## VPd3 (Pm-3m, no. 221), Bi_V, 1 in every 8 substituted
MS-B86bl results
remark: not the ground state; doubtful: it includes the strain energy of another functional's geometry
substitution energy: 0.0 eV

## HfZr2AlN (Cmcm)
HISS results
volume: 17 Å³/atom

## WPt5 (Cmmm), (010) surface, 17.6 Å film
HSE12s results
calculated band gap: 0.0 eV

## Co2GaGe (Fm-3m), (110) surface, 8.1 Å film
GGA-PBEsol results
density of states within about 0.2 eV of the Fermi level: 0.614 states/eV per atom
largest spin moment on one atom: 0.000 μB

## Hf3TiPt18In2 (I4mm, no. 107)
r²SCAN results
energy of formation: -0.9 eV/atom

## Y3Ir2RhZn3 (P-62m, no. 189), Pd_Ir, Pd doping level: 16.7%
r²SCAN results
lattice constant a: 7.117 Å
lattice constant c: 3.887 Å
mean distance from the doped site to its 9 nearest neighbours: 2.886 Å
change in volume per atom: 0.472 %

## LiUO3 (R3c), (11-20) surface, 5.4 Å film
GGA-PBEsol results
largest spin moment on one atom: 0.765 μB

## CdS (cadmium sulphide) (Pmmn, no. 59), Se_S (site 1 of 2), 1 in every 12 substituted
r²SCAN results
lattice constant a: 4.203 Å
lattice constant b: 12.92 Å
lattice constant c: 6.211 Å
mean distance from the doped site to its 4 nearest neighbours: 2.617 Å
change in volume per atom: 1.422 %